Computed values

Formula & Symmetry & System & Functional & Remark & Result \\
\hline
FeB-type TiSi & Pnma & +3% biaxial strain in the (001) plane & PET-OMat-S (machine-learned potential) & - & cell volume per atom 15.6 Å³/atom \\
ordered Ta$_{0.6}$Nb$_{0.4}$N & Amm2 & - & MACE-MPA-0 (machine-learned potential) & - & cell volume per atom 10.9 Å³/atom \\
ordered Si$_{0.375}$Ge$_{0.625}$ & Cm & ε$_{biax}$ = +1.5% in the (001) plane & Tersoff (force field) & - & cell volume per atom 22.1 Å³/atom \\
Ti$_2$Nb$_3$Mo$_3$ & Pmm2 & under biaxial strain of +2.4% in the (010) plane, other dimensions fixed & PET-MAD-S 1.6 (machine-learned potential) & - & E(ε) − E(0) 18.27 meV atom⁻¹; avg. in-plane stress (+ = tension) 7.027 GPa \\
PtAu$_2$ & I4/mmm & - & PBE & - & cell volume per atom 17.1 Å³/atom \\
B2 YRh & - & -1.5% uniaxial strain parallel to [001] & r²SCAN & - & density of states within about 0.2 eV of the Fermi energy 0.471 states/eV per atom \\
ordered Hg$_{0.8}$Zn$_{0.2}$Se & R3m & ε$_{biax}$ = -1% in the (0001) plane & Stillinger-Weber (force field) & - & E(ε) − E(0) 1.652 meV atom⁻¹; avg. in-plane stress (+ = tension) -0.987 GPa \\
W$_3$Cu$_2$Al$_4$ & C222 & - & MACE-MPA-0 (machine-learned potential) & - & formation enthalpy 0.18 eV per atom \\
NiCu$_3$ & Cmmm & - & MACE-MPA-0 (machine-learned potential) & - & cell volume per atom 11.7 Å³/atom \\
ZrSi$_2$O$_6$ & C2 & +2% uniaxial deformation along [100], cell otherwise fixed & PBE & doubtful & reciprocal of the direction-averaged inverse hole effective mass 2.832 m_e \\
GePb7C7Sn & P3m1 & - & PBEsol & doubtful & cell parameter a 3.706 Å; unit-cell edge length c 26.23 Å \\
Eu$_2$ZnSiP & Cmc2$_1$ & - & PBE+U & - & formation enthalpy -0.60 eV per atom \\